{"formula": "amorphous InGaZnO4 of low density (4.75 g/cm³)", "case": "In atom (neighbours O at 2.08, 2.15, 2.18, 2.27 and 2.34 Å; H at 1.88 Å; nearest metal Ga at 2.97 Å; 1.88 Å from the defect) at interstitial H (charge -1; as H on metal; nearest metals In at 1.9 Å, In at 2.1 Å, In at 2.8 Å, In at 2.8 Å and Zn at 2.9 Å)", "xc": "DFT (r2SCAN)", "remark": "not checked against measurements; a learned potential made the glass; the structure isn't a minimum in HSE06; usually not the lowest form at this charge; without the cell's charged background, about 0.2 eV higher per unit of positive charge; with the core hole its sign may differ", "initial-state In 1s core-level binding energy shift relative to the In average in the defect-free film [eV]": 0.20, "initial-state In 1s core-level binding energy shift relative to the same atom in the defect-free structure [eV]": -0.32}